Calculated properties

ordered CdSn₀.₅Si₀.₅As₂ [I4̄], temperature: 300 | DFT-HSE06 | lattice thermal conductivity along c at 300 K by the Boltzmann equation in HSE06: 6.56 W/(m K)
Mg2ZnP2 [P3m1], temperature: 300 | DFT-HSE06 | lattice thermal conductivity along c at 300 K by the Boltzmann equation in HSE06: 1.45 W/(m K)
ordered ZnSe₀.₅S₀.₅ [P3m1], temperature: 300 | DFT-HSE06 | lattice thermal conductivity along c at 300 K by the Boltzmann equation in HSE06: 16.56 W/(m K)
adelite (CaMg(AsO₄)(OH)), temperature: 300 | DFT-HSE06 | lattice thermal conductivity along c at 300 K by the Boltzmann equation in HSE06: 2.82 W/(m K)
Sr₃Al₂N₄ [Pnna], temperature: 300 | DFT-HSE06 | lattice thermal conductivity along c at 300 K by the Boltzmann equation in HSE06: 2.54 W/(m K)
orthorhombic MgSiN2 [Pna21], temperature: 300 | DFT-HSE06 | lattice thermal conductivity along c at 300 K by the Boltzmann equation in HSE06: 59.03 W/(m K); vs measured: thermal conductivity 23 W/(m K) (ceramic, 300 K)
CdPt3O6 [Cmmm], temperature: 300 | DFT-HSE06 | lattice thermal conductivity along c at 300 K by the Boltzmann equation in HSE06: 57.37 W/(m K)
CaTeO₃ [P2₁], temperature: 300 | DFT-HSE06 | lattice thermal conductivity along c at 300 K by the Boltzmann equation in HSE06: 1.13 W/(m K)
ZnTa₂O₆ [P4₂/mnm], temperature: 300 | DFT-HSE06 | lattice thermal conductivity along c at 300 K by the Boltzmann equation in HSE06: 3.79 W/(m K)
Cu2ZnSiTeS3 [Cm], temperature: 300 | DFT-HSE06 | lattice thermal conductivity along c at 300 K by the Boltzmann equation in HSE06: 4.74 W/(m K)
thiogallate-type Hg₂SnSe₄, temperature: 300 | DFT-HSE06 | lattice thermal conductivity along c at 300 K by the Boltzmann equation in HSE06: 1.15 W/(m K)
ordered Ga₀.₅Al₀.₅As₀.₅P₀.₅ [I2₁2₁2₁], temperature: 300 | DFT-HSE06 | lattice thermal conductivity along c at 300 K by the Boltzmann equation in HSE06: 29.78 W/(m K)
BiP₅ [P2₁], temperature: 300 | DFT-HSE06 | lattice thermal conductivity along c at 300 K by the Boltzmann equation in HSE06: 2.90 W/(m K) | rise in the lattice thermal conductivity in HSE06 at 300 K with one isotope of each element: 0 %
ordered SrSe₀.₅S₀.₅ [R3̄m], temperature: 300 | DFT-HSE06 | lattice thermal conductivity along c at 300 K by the Boltzmann equation in HSE06: 6.39 W/(m K)
YTa₃O₉ [P2₁/m], temperature: 300 | DFT-HSE06 | lattice thermal conductivity along c at 300 K by the Boltzmann equation in HSE06: 4.25 W/(m K)
CuGeAsS [Pmn2₁], temperature: 300 | DFT-HSE06 | lattice thermal conductivity along c at 300 K by the Boltzmann equation in HSE06: 8.21 W/(m K)